First-principles data

When a Zn atom (neighbours O at 1.88, 1.93, 2.01 and 2.03 Å; nearest metal Zn at 3.03 Å; 2.42 Å from the defect) at interstitial H (charge +1; as a hydroxyl; nearest metals Ga at 2.4 Å, Zn at 2.4 Å, Zn at 2.6 Å, Ga at 3.2 Å and Zn at 3.4 Å) in amorphous In-Ga-Zn-O (In:Ga:Zn = 1:3:6) is calculated with LAK ΔSCF on r²SCAN geometries (remark: not checked against measurements; a learned potential made the glass; without the cell's charged background, about 0.2 eV higher per unit of positive charge), the Zn 2p BE shift vs. mean Zn BE of the defect-free film is 0.14 eV.
When gaseous GaCl(OMe) (name: chloro(methoxo)gallium) is calculated with binary-encounter-Bethe (BEB) theory on Hartree-Fock orbitals with an ωB97M-V threshold (remark: not checked against measurements), the 10 eV total electron ionisation (EI) cross-section is 0.105 Å², the 12 eV total electron ionisation (EI) cross-section is 0.290 Å², the 15 eV total electron ionisation (EI) cross-section is 1.34 Å², the 20 eV total electron ionisation (EI) cross-section is 3.52 Å², the 30 eV total electron ionisation (EI) cross-section is 6.65 Å² and the 50 eV total electron ionisation (EI) cross-section is 9.38 Å².
We ran r²SCAN+rVV10 on perovskite SrHfO3 with 4 Sr replaced by Ba in a supercell of 8 formula units (one quasi-random cell, stress-free, space group Pmm2) (remark: not checked against measurements) and found that its mean bond distance around Sr is 2.798 Å, its shortest Sr–X bond (X = any bonded atom) is 2.594 Å, its ECN of Sr is 9.8, its maximum displacement of strontium atoms from their ideal sites is 0.09 Å, its mean bond distance around Ba is 2.883 Å and its shortest Ba–X bond (X = any bonded atom) is 2.708 Å.
We ran optB88-vdW//rev-vdW-DF2 on cyclo[C(CH(CH3)2)CHCHC(CH2)CHCH]* + O* → cyclo[C(C(CH3)2)CHCHC(CH2)CHCH]* + OH* on Ru(0001) (remark: not checked against measurements) and found that its reaction energy relative to isolated adsorbed species, without coadsorbate interactions is 0.60 eV.
When a random atom in amorphous In-Ga-Zn-O (In:Ga:Zn = 3:1:2) (non-defective) is calculated with LAK ΔSCF on r²SCAN geometries (remark: not checked against measurements; a learned potential made the glass), the relative O 1s binding energy (O mean in the defect-free film set to zero), mean across the 5 sites with 2 In + 1 Zn coordination is -0.38 eV, the relative O 1s binding energy (O mean in the defect-free film set to zero), mean across the 4 sites with 2 In + 2 Zn coordination is -0.12 eV, the mean O 1s core-level binding-energy shift over the 5 sites bonded to 3 In (relative to the O mean in the defect-free film) is -0.40 eV, the relative O 1s binding energy (O mean in the defect-free film set to zero), mean across the 3 sites with 3 In + 1 Ga coordination is -0.38 eV, the relative O 1s binding energy (O mean in the defect-free film set to zero), mean across the 11 sites with 3 In + 1 Zn coordination is -0.02 eV and the mean shift in O 1s core-electron binding energy (ΔCEBE) across the 7 sites whose first coordination shell is 1 In, 1 Ga and 1 Zn, measured from the O average in the defect-free film is 0.10 eV.
When the reaction Si-O + H2O → Si-OH + H-O of one molecule with one Si-O bond in amorphous ZrSiO4 (at one 1.64 Å bond picked for a low transition state, with the attacked Si bonded to 4 O, and the leaving O to 1 Si and 2 Zr at angles of 100° and 137° to the bond, at the transition state) is calculated with r²SCAN+rVV10 (remark: a learned potential made the glass; other bonds change too; the highest of 2 saddles; the attacked bond doesn't fully break), the attacked-Si Bader charge is 3.22 e, the Bader effective charge of the departing O atom is -1.49 e, the partial charge (Bader) on the molecule's O is -1.30 e and the QTAIM charge of the transferred H atom is 0.65 e.
We ran RPBE//rev-vdW-DF2 on MoH2* + H* -> MoH* + H2* on Mo (110) (remark: this method puts whole depositions too far uphill) and found that its reaction energy relative to isolated adsorbed species, without coadsorbate interactions is 0.97 eV.
We ran hybrid DFT (HSE06) on a vacant O site with NH introduced, near the interface of amorphous Al2O3 on amorphous InGaZnO4 (in the amorphous InGaZnO4, 0.7 Å away from interface 2) (remark: one site in one model; the passivant doesn't stay bonded at the defect) and found that its M_tot (spin) for charge state +4 is 0.00 μ_B.
We ran DD-RSH-CAM on Ce on In's site in ZnInGaO4 (space group R3m) (remark: not checked against measurements) and found that its zero-phonon line energy E_ZPL for capture of a hole by the defect with charge 0 is 3.83 eV, its dFC (hole capture, initial charge state 0) is 1.24 eV, its average vibrational quantum for hole capture by a center of charge 0 is 66 meV, its lower-bound Huang-Rhys factor for capture of a hole by the defect with charge 0 is 18.8, its classical hole capture barrier from the configuration coordinate diagram (initial charge 0) is 1.35 eV and its photoluminescence peak energy for radiative recombination of a valence-band hole with the defect in charge state 0 is 2.59 eV.
We ran PBE0-D3(BJ)//ωB97X-D3(BJ) on the gas-phase dissociative ionization e⁻ + SMe → CH3⁺ + S + 2 e⁻ (parent molecule: methanethiyl radical) (remark: not checked against measurements) and found that its Eth (thermochemical, 0 K) is 13.16 eV.
When the monoanion [AsO2(HO2)2]⁻ in water solution (distorted tetrahedral, singlet, ligand bound by 2 O, protonated at O ×2; ligand, in any protonation state: peroxide) is calculated with B3LYP-D4/C-PCM with no outer waters, the O–H distance for the bond involving the most positive hydrogen atom is 0.976 Å, the vibrational zero-point energy is 104.7 kJ/mol and the number of atoms coordinated to As is 4.
When Lu3Ni7B2 (space group #194) (crystal structure from r2SCAN) is calculated with DFT-PBEsol, the vF (Fermi-surface average) is 3.03 ×10⁵ m/s.
We ran RPBE on rescaled rev-vdW-DF2 geometries on the MnP-type RhSi(011) slab in which one Rh atom 0.8 Å below the Si-terminated surface is replaced by Ga (b < a < c setting) (remark: the same calculation in rev-vdW-DF2 missed its lab check on pure metals; reference state: a whole plane shifted sideways, so it may depend on the slab's size) and found that its energy of the impurity at this site relative to the same kind of site 3.3 Å deep (negative means more stable here) is -0.45 eV.
We ran rev-vdW-DF2 on the surface reaction SiN(C(CH3)(NCH3))(CH3)(ads) → Me-amd(ads) + Si(ads) on Ir(111) (Me-amd: N,N'-dimethylacetamidinate) and found that its r(N···Si) of the scissile bond in the transition structure is 2.43 Å, its modulus of the imaginary harmonic frequency of the transition structure on a rigid slab is 123 cm^-1, its Q_ads^TS (Bader, net) is 0.71 e and its ZPVE correction to the forward barrier height is -0.03 eV.
When MoO2Br adspecies on the Si termination of Mo3Si(110) is calculated with RPBE//rev-vdW-DF2 (remark: the same calculation in rev-vdW-DF2 missed its lab check), the E_ads (negative if bound) is -2.86 eV and the energy of formation from Mo(s), HBr(g), H2O(g) and H2(g) is -1.63 eV.
We ran B2GP-PLYP-D3(BJ)//ωB97X-D3(BJ) on electron-impact cracking of SeH(NH2) gas to Se(NH2)⁺ + H + 2e⁻ (remark: not checked against measurements) and found that its Eth (thermochemical, 0 K) is 11.25 eV.
We ran hybrid DFT (HSE06) on a pair made of a Ge substitutional on Ga and a Ga vacancy defect in GaN (gallium nitride) (charge +1, spin 3/2, about C1 symmetry, nucleus: Ga with 4 N at 1.93 to 1.94 Å, 1.94 Å from the atom with the most spin) (remark: the ground state is unsure; the isotropic part lacks core polarization) and found that its ⁶⁹Ga isotropic hyperfine coupling is -32.8 MHz and its dipolar hyperfine coupling T(⁶⁹Ga) (A∥ = A_iso + 2T) is 1.04 MHz.
We ran hybrid DFT (HSE06) on Ge on C's site next to a vacancy of C in C (space group Fd-3m) (in the lowest form on its migration path) (remark: the same calculation in r2SCAN missed its lab check) and found that its lowest principal value of the elastic dipole tensor for q = -2, EF = E_VBM (positive = expansive) is -16.4 eV, its middle of the three eigenvalues of the elastic dipole P, charge state q = -2, Fermi level pinned at the VBM, P > 0 for expansion is 33.4 eV and its largest principal value of the elastic dipole tensor in charge state -2 with the Fermi level at the VBM (positive for lattice expansion) is 33.4 eV.
We ran transition-state theory on HSE06-D3(BJ)//r²SCAN+rVV10 on the reaction SiH4(g) → SiH3* + H* (dissociative adsorption) at the two atoms of one dimer (bare Si and bare Si) on clean Si(001)-2x1 with its in-plane lattice constant changed by +1.5% (lateral cell area of 2.44 nm²) (remark: r2SCAN+rVV10 missed its lab check on barriers) and found that its lg(k/s⁻¹), adsorbed state → TS, at 800 °C is 11.0 and its lg(k/s⁻¹), adsorbed state → TS, at 1000 °C is 11.2.
When Heusler Cu2ZrAl is calculated with hybrid DFT (HSE06) (remark: not checked against measurements), the total Fermi surface area, summed over both spins is 24.6 Å⁻², the vF (Fermi-surface average) is 8.69 ×10⁵ m/s and the Fermi-level DOS per atom is 0.261 states/(eV atom).
We ran rev-vdW-DF2 on the reaction Ta(CH3)Cl2* → Ta(CH3)Cl* + Cl* on Si-terminated TaSi2(10-12) (remark: this method puts whole depositions too far uphill; the surface itself rearranges) and found that its reaction energy relative to isolated adsorbed species, without coadsorbate interactions is 0.00 eV.
When In2O3 (Ia-3) with Sc on 3.12% of the In sites (9.5×10²⁰ cm⁻³) (periodic array of neutral dopants, site beside 6 O, at the undoped r2SCAN lattice, site symmetry 2, no spin-orbit coupling) is calculated with DFT (r2SCAN) (remark: not checked against measurements; another form is close in energy, and other methods may prefer it), the rms electron–impurity matrix element times supercell volume at momentum transfer 0.62 Å⁻¹, 1.21 eV from the band edge is 51 eV Å³.
When the gas-phase dissociative ionization e⁻ + SiMe2(OSiMe3)2 → (CH3)2SiOSi(CH3)2OSi(CH3)3⁺ + CH3 + 2 e⁻ (parent molecule: octamethyltrisiloxane) is calculated with PBE0-D3(BJ)//ωB97X-D3(BJ) (remark: not checked against measurements), the Eth (thermochemical, 0 K) is 9.44 eV.
When EtOH adsorbed on bare Cu2O(111) (coverage 0.81 × 10¹⁴ cm⁻², molecular state) is calculated with rev-vdW-DF2//r²SCAN+rVV10, the adsorption energy E_ads (negative = exothermic) is -1.15 eV.